DFT results

Compound	Case	Method	Remark	Result
amorphous SiO2 with 4.1 OH per nm²	reaction O-H* + MoO2Br2 → O-MoO2Br* + HBr, 1.45 nm² cell	r2SCAN+rVV10	not checked against measurements; one patch of a glass that a learned potential made; the slab has a lower form	ΔE_rxn (separated reactants → adsorbed products) -0.22 eV; reaction energy from the separated reactants to the separated products 0.16 eV; product desorption energy 0.38 eV
polar o-phase (Pca21) HfO2 (111) film with 4 layers of metal ions and vacuum on both sides	polar axis along c, clean surfaces	one-shot HSE06 on r2SCAN+rVV10 orbitals and geometries	not checked against measurements; includes the effect of the field from its faces' net charge	surface excess energy per unit area relative to the parent crystal, averaged over both sides 1.325 J/m2; E − E(bulk monoclinic P21/c) 536.1 meV per cation
reaction Mo((CH3)3CN)* → Mo(CH3C(CH2)(CH3)N)* + H* on Mo(110)	-	rev-vdW-DF2	this method missed its lab check; a bond is so stretched that an adsorbate may be little more than its pieces; a ligand is bound by another atom than usual; the barrier may be too low, as DFT didn't follow the whole path	activation energy from the adsorbed reactant 0.76 eV
a single Mo adatom on Si(111), with one Cl on each top Si atom	-	r2SCAN+rVV10	this method missed its lab check on metal adatoms	adsorption energy relative to the free atom (negative = bound) -3.173 eV